When YPd2Zn2 [I4/mmm] is calculated with DFT-r2SCAN, the ρλ along the worst axis is 14.0 ×10⁻¹⁶ Ω m².
We ran r²SCAN+U on CaV2(PO4)2 [C2/c] and found that its mean atomic volume is 12.3 A^3/atom.